Calculated properties

- W replacing Hf near the interface of an amorphous HfO2 layer on amorphous SiO2, distance to interface 2 = 0.3 Å, in a-HfO2, O coordination number 7: DFT-HSE06 (remark: one site in one model; includes a wider rearrangement of the stack; not converged with the cell's size; this method missed its lab check) vertical level above valence band of amorphous HfO2 (charge -2 to -3) 5.49 eV, relaxation energy after the vertical transition (charge -2 to -3) 1.13 eV, vertical level above valence band of amorphous HfO2 (charge -3 to -2) 3.20 eV, relaxation energy after the vertical transition (charge -3 to -2) 1.15 eV, mass-weighted displacement ΔQ between the charge states (-2/-3) 3.2 amu^½ Å